formula; space group; case; functional; remark; E_f [eV]
Nb1 S10 Sn3 Ti1; P3m1; neutral V_S (site 8 of 10), 45-atom cell, from the pure elements; MACE-MPA-0 (machine-learned potential); doubtful: it includes the strain energy of another functional's geometry; 1.33
Al6 N5 P1; P31m; neutral V_N (site 2 of 2), 36-atom cell, from the pure elements; r2SCAN meta-GGA; -; 5.61
Ge7 S2 Se2 Te3; Cm; neutral Ge_Te (site 2 of 3), 56-atom cell, from the pure elements; DFT-LDA; -; 1.39
C3 Ge1 Si4; Pmc2_1; neutral Ge_Si (next to 2 C), 32-atom cell, from the pure elements; r2SCAN+D3(BJ); -; 0.65
Ca2 La3 Sn3; P6_3/mcm; neutral H_i, 32-atom cell, from the pure elements; HSE06 hybrid DFT; doubtful: it includes the strain energy of another functional's geometry; -0.93
Ba3 O1 Sn1; Imma; neutral V_Ba (13-fold site), 30-atom cell, from the pure elements; r2SCAN meta-GGA; -; 1.93
Cu1 In1 Pd2; P4/mmm; neutral Cu_Pd, 32-atom cell, from the pure elements; AM05; doubtful: it includes the strain energy of another functional's geometry; 0.93
As1 Ga6 P2 Sb3; P1; neutral V_P (site 2 of 2), 24-atom cell, from the pure elements; GGA-PBEsol; -; 2.45
Fe2 Lu1 Si2; I4/mmm; neutral V_Fe, 25-atom cell, from the pure elements; GGA-PBEsol; -; 1.67
Ga1 N6 Sc3 Y2; C2/m; neutral V_Sc (site 1 of 2), 36-atom cell, from the pure elements; DFT-LDA; doubtful: it includes the strain energy of another functional's geometry; 8.30
As2 Te5; C2/m; neutral V_As, 35-atom cell, As-rich; r2SCAN+D3(BJ); -; 0.97
In1 Rh1 Zn1 Zr1; F-43m; neutral V_Rh, 32-atom cell, from the pure elements; SevenNet-0 (machine-learned potential); -; 1.55
Sb2 Ta1 Ti5; P-4m2; neutral Ta_Sb, 32-atom cell, from the pure elements; optB88-vdW; doubtful: it includes the strain energy of another functional's geometry; 0.46
In1 Pd3 Sn4 Sr2; P-4m2; neutral V_Sn (site 1 of 3), 30-atom cell, from the pure elements; HSE06 hybrid DFT; doubtful: it includes the strain energy of another functional's geometry; 1.75
Ag1 Mg3 Rh1; Cmcm; neutral V_Mg (next to 2 Ag, 9 Mg and 3 Rh), 30-atom cell, from the pure elements; HSE06 hybrid DFT; doubtful: it includes the strain energy of another functional's geometry; 1.73
Al2 Ga4 P3 Sb3; Pm; neutral V_P (site 1 of 3), 24-atom cell, from the pure elements; r2SCAN+D3(BJ)-ATM; -; 3.42
Ge1 Sb4 Zn3; I-42m; neutral Zn_i, 32-atom cell, from the pure elements; PET-OMAD-S (machine-learned potential); -; -0.23
Al1 Ge1 Ni4; Pmc2_1; neutral Al_Ge, 24-atom cell, from the pure elements; GGA-PBEsol; -; -0.41
Ni5 Sn1; R32; neutral Sn_Ni (next to 10 Ni and 2 Sn), 24-atom cell, Ni-rich; HSE06 hybrid DFT; doubtful: it includes the strain energy of another functional's geometry; -0.11
CsH6AsC2Se2; C2/c; neutral V_Cs, 48-atom cell, from the pure elements; HSE06 hybrid DFT; doubtful: it includes the strain energy of another functional's geometry; 4.24
Au1 Cu7 Sn8; P-3m1; neutral V_Cu (site 4 of 4), 48-atom cell, from the pure elements; PET-OMat-S (machine-learned potential); -; 0.54
MgZrGe2O7; C2; neutral O vacancy (site 3 of 4), 33-atom cell, from the pure elements; GGA-PBEsol; -; 2.94
S5 Te3 V2 W2; Pm; neutral W_V (5-fold site), 24-atom cell, from the pure elements; PET-OMAD-S (machine-learned potential); doubtful: it includes the strain energy of another functional's geometry; 0.40
Pd1 Se6 Ta2; C2/m; neutral V_Se (site 2 of 3), 27-atom cell, from the pure elements; PET-OMat-S (machine-learned potential); doubtful: it includes the strain energy of another functional's geometry; 1.94
MgZn3S2Te2; Pm; neutral Zn vacancy (site 2 of 3), 32-atom cell, from the pure elements; DFT-LDA; -; 2.38
ordered Si0.5Ge0.5; Pmm2; neutral V_Si (site 4 of 5), 64-atom cell, Ge-rich; r2SCAN meta-GGA; doubtful: a label or description may not fit the structure that was computed; 3.53
Au1 F12 Sb2; P-1; neutral V_F (site 2 of 6), 30-atom cell, from the pure elements; r2SCAN+D3(BJ); doubtful: a label or description may not fit the structure that was computed; 2.72
C3S (Ca3SiO5); P6_3mc; neutral V_Ca, 36-atom cell, from the pure elements; r2SCAN+D3(BJ)-ATM; -; 8.05
Mg2 Sc1 Zn9; C2/m; neutral B_i, 36-atom cell, from the pure elements; HSE06 hybrid DFT; doubtful: it includes the strain energy of another functional's geometry; 2.53
W2SSe3; Pmm2; neutral S vacancy, 24-atom cell, from the pure elements; rVV10; -; 3.44
Cr1 Mo1 N4 W2; P-6m2; neutral V_W, 32-atom cell, from the pure elements; HSE06 hybrid DFT; doubtful: it includes the strain energy of another functional's geometry; -0.16
Ta3In2Se6; C2; neutral In vacancy, 33-atom cell, from the pure elements; HSE06 hybrid DFT; doubtful: it includes the strain energy of another functional's geometry; -0.15